Calculated properties

When the (101) face of Ca₄InSb [P4/mmm] (17.2 Å thick film) is calculated with PBEsol, the ionization potential is 1.49 eV. We ran HSE06 on a sheet of AsSeCl and found that its ionization potential is 6.34 eV. When the (112̄0) face of InGa₄AsSb₄ [R3m] (8.6 Å thick film) is calculated with PBEsol, the ionization potential is 4.65 eV. When the (100) face of HgTlCl [P4/nmm] (8.7 Å thick film) is calculated with HSE12, the ionization potential is 5.40 eV. We ran GAM on a sheet of MgI2 [P3m1] (1 layer) and found that its ionization potential is 6.30 eV. When the (010) face of Mg₃ZnO₄ [Cm] (8.2 Å thick film) is calculated with PBEsol, the ionization potential is 5.59 eV. We ran r2SCAN on a sheet of W₂S₃Te (remark: doubtful) and found that its ionization potential is 5.97 eV. We ran HSE06 on the (100) surface of RbSnCl3 [P21/m] (22.0 Å film) and found that its ionization potential is 6.34 eV. We ran r2SCAN on the (010) surface of B5P2AsSb2 [Imm2] (3.4 Å film) and found that its ionization potential is 5.28 eV. When a sheet of GaSF is calculated with HSE12s (remark: doubtful), the ionization potential is 7.95 eV. We ran HSE06 on a (100) film of Zn₂Ge₃O₈ (~10 Å thick, indexed on the ordered crystal's axes, outermost Zn replaced by Mg) and found that its ionization potential is 6.51 eV. We ran r2SCAN on the (112̄0) face of copper aluminium diselenide [R3m] (9.9 Å thick film) and found that its ionization potential is 5.05 eV.